Calculated properties

An O atom (neighbours Ga at 2.00 Å (which has 5 O), In at 2.03 Å (5 O), In at 2.22 Å (6 O); 2.71 Å from the defect) at an O vacancy (charge 0; the missing O was bonded to 2 In and 1 Ga; nearest metals In at 1.7 Å, Ga at 1.9 Å, In at 2.4 Å, In at 3.4 Å and In at 3.4 Å) in a-InGaO (In:Ga = 2:1) was studied in LAK ΔSCF on r²SCAN geometries (remark: not checked against measurements; a learned potential made the glass; it may ionize in a larger cell), where its O 1s core-level shift (CLS) from the mean O binding energy in the pristine film equals -0.53 eV.

Within PBEsol ΔSCF on r²SCAN+rVV10 geometries, an O atom (in C8H20N2OTa; bonded to H and Ta, and to Ga of the surface) of the adsorbed product of the step O-Ta(NtBu)(NEt2)2* + H2O → O-Ta(NtBu)(NEt2)(OH)* + HNEt2 (earlier: Ta(NtBu)(NEt2)3 binds at O-H and loses NEt2 as HNEt2) on amorphous InGaZnO$_4$ with 6.9 OH groups/nm² (coverage 0.86 per nm²) (remark: not checked against measurements; one small patch, and a learned potential made the glass; the surface is metastable, as it has a lower form; the product may have lower forms) is found to have an O 1s chemical shift referenced to the oxygen atom bonded to 2 H in the free H$_2$O molecule of -3.05 eV.